DFT results

Crystal & Symmetry & Functional & E$_f$ [eV per atom] \\
\hline
SbAlAs2 & P3m1 & DFT-PBE & 0.00 \\
Ni$_5$PtCo$_2$ & No. 65 & MACE-MPA-0 (machine-learned potential) & -0.01 \\